DFT results

Formula, System, Method, r_min(Cu–Si) measured from the solute [Å], r_min(Cu–Mo) measured from the solute [Å], Bader charge on the Cu solute atom [e], Voronoi cell volume of the Cu solute [Å^3]
Cu substituting for Mo at the (114)[1-10] symmetric tilt grain boundary in C11b MoSi2, "most stable site, one solute atom per 0.81 nm²", r2SCAN, 2.42, 2.96, -0.15, 14.2